DFT-HSE06 predicts that H replacing O (next to 3 V) in monoclinic Ca1 O5 V2 (space group P21/m) (1 in 20) has an a-axis lattice constant of 3.548 Å, a b of 11.33 Å, a c lattice constant of 5.022 Å, an average distance from the dopant site to its 3 nearest neighbors of 1.963 Å and a ΔV/V (per-atom volumes) of 0.032 %.

DFT-r2SCAN gives hexagonal Hf1 Nb1 Rh6 (space group P-6m2) an a-axis lattice constant of 5.549 Å and a c lattice constant of 4.429 Å.

DFT-PBEsol gives Cu substituting for Ni in L12 Ni3Fe (space group Pm-3m) (1 in 24) an a-axis lattice constant of 3.491 Å, an average distance from the dopant site to its 12 nearest neighbors of 2.481 Å and a ΔV/V (per-atom volumes) of 0.294 %.

DFT-r2SCAN predicts that orthorhombic Nb1 V1 W1 (space group Imma) has an a-axis lattice constant of 5.126 Å, a b of 5.212 Å and a c lattice constant of 7.297 Å.

DFT-r2SCAN gives tetragonal Al1 N1 Ni1 Sc1 (space group P4/nmm) an a-axis lattice constant of 3.345 Å, a c lattice constant of 9.156 Å, a density of 4.689 g/cc, a mean nearest-neighbour (NN) spacing of 2.057 Å and a minimum nearest-neighbour distance of 1.887 Å.

DFT-r2SCAN gives Bi replacing Sb in anti-Th3P4-type Y4Sb3 (1 in 12) an a-axis lattice constant of 9.218 Å, an average distance from the dopant site to its 8 nearest neighbors of 3.233 Å and a ΔV/V (per-atom volumes) of 0.490 %.

DFT-PBEsol gives rhombohedral Ag1 Ir1 Ni2 O6 (space group R3) an a-axis lattice constant of 5.076 Å and a c lattice constant of 13.88 Å.

DFT-HSE06 gives H substituting for O (site 1 of 4) in La3ScO6 (space group Cmc21) (1 in 24) (remark: doubtful: the cells may differ in a second way, such as a distortion that only some of them made, so their differences needn't come from the stated change) an a-axis lattice constant of 9.538 Å, a b of 11.57 Å, a c lattice constant of 5.786 Å, an average distance from the impurity site to its closest neighbour of 2.113 Å and a ΔV/V (per-atom volumes) of -1.447 %.

DFT-r2SCAN gives cubic Ag1 Bi1 In1 (space group F-43m) an a-axis lattice constant of 6.858 Å, a density of 8.887 g/cc, a mean nearest-neighbour (NN) spacing of 2.970 Å and a minimum nearest-neighbour distance of 2.970 Å.

DFT-r2SCAN gives Cd replacing Ga in tetragonal Cu2 Ga1 In1 Se4 (space group I-42m) (1 in 4) an a-axis lattice constant of 5.723 Å, a c lattice constant of 11.46 Å, an average distance from the dopant site to its 4 nearest neighbors of 2.616 Å and a ΔV/V (per-atom volumes) of 1.417 %.

DFT-r2SCAN predicts that Ge replacing Nb in scheelite LaNbO4 (1 in 8) has an a-axis lattice constant of 5.389 Å, a c lattice constant of 11.65 Å, an average distance from the dopant site to its 4 nearest neighbors of 1.778 Å and a ΔV/V (per-atom volumes) of -0.459 %.

DFT-r2SCAN gives Zn substituting for Mo in A15 Mo3Si (space group Pm-3n) (1 in 24) an a-axis lattice constant of 4.884 Å, an average distance from the dopant site to its 14 nearest neighbors of 2.832 Å and a ΔV/V (per-atom volumes) of -0.063 %.

DFT-r2SCAN predicts that In replacing Zn (site 2 of 2) in orthorhombic Mg1 O2 Zn1 (space group C222) (1 in 12) has an a-axis lattice constant of 4.557 Å, a b of 13.82 Å, a c lattice constant of 4.585 Å, an average distance from the dopant site to its 4 nearest neighbors of 2.096 Å and a ΔV/V (per-atom volumes) of 1.895 %.

r2SCAN+D3(BJ) gives monoclinic Hf2 S5 Se3 Sn2 (space group Pm) an a-axis lattice constant of 6.394 Å, a b of 3.696 Å and a c lattice constant of 12.24 Å.

DFT-r2SCAN predicts that NbPd2Al (space group P4/mmm) has an a-axis lattice constant of 2.863 Å and a c lattice constant of 7.360 Å.

DFT-r2SCAN gives orthorhombic Cd1 Se4 Zn3 (space group Pmm2) an a-axis lattice constant of 4.071 Å, a b of 8.185 Å and a c lattice constant of 5.793 Å.

DFT-r2SCAN predicts that Be substituting for Ge in GeS2 (space group I-42d) (1 in 10) has an a-axis lattice constant of 5.531 Å, a c lattice constant of 9.312 Å, an average distance from the dopant site to its 4 nearest neighbors of 2.077 Å and a ΔV/V (per-atom volumes) of -1.530 %.

DFT-PBEsol predicts that cubic Co1 Cu3 Se4 (space group P-43m) has an a-axis lattice constant of 5.441 Å, a density of 5.829 g/cc, a mean nearest-neighbour (NN) spacing of 2.346 Å and an average distance between Cu and its 4 nearest neighbours of 2.352 Å.

r2SCAN+D3(BJ) predicts that tetragonal Hf3 Se2 (space group I4/mmm) has an a-axis lattice constant of 3.537 Å, a c lattice constant of 16.77 Å, a density of 10.98 g/cc, a mean nearest-neighbour (NN) spacing of 2.737 Å and a mean spacing of neighbouring layers of 8.385 Å.

DFT-HSE06 predicts that orthorhombic I1 O2 Pb1 Sb1 (space group Cmcm) has an a-axis lattice constant of 5.787 Å, a b of 13.83 Å, a c lattice constant of 5.542 Å, a density of 7.307 g/cc, a mean nearest-neighbour (NN) spacing of 2.456 Å and an average distance between I and its 20 nearest neighbours of 3.858 Å.

DFT-r2SCAN predicts that Sn substituting for Ga (10-fold site) in ScIr2Ga4 (space group R-3m) (1 in 16) has an a-axis lattice constant of 4.345 Å, a c lattice constant of 20.95 Å, an average distance from the dopant site to its 10 nearest neighbors of 2.854 Å and a ΔV/V (per-atom volumes) of 1.760 %.

DFT-HSE06 predicts that cubic Mg1 Te1 (space group F-43m) has an a-axis lattice constant of 19.39 Å. When it is measured, a = 6.42 Å (zincblende).

DFT-r2SCAN predicts that rhombohedral Ca1 In2 Pd4 Sn1 (space group R-3m) has an a-axis lattice constant of 4.712 Å and a c lattice constant of 23.02 Å.

DFT-r2SCAN gives B substituting for C (site 6 of 6) in GeSiC3 (space group Cm) (1 in 18) an a-axis lattice constant of 10.34 Å, a b of 2.893 Å, a c lattice constant of 7.648 Å, an average distance from the dopant site to its 3 nearest neighbors of 1.742 Å and a ΔV/V (per-atom volumes) of 1.188 %.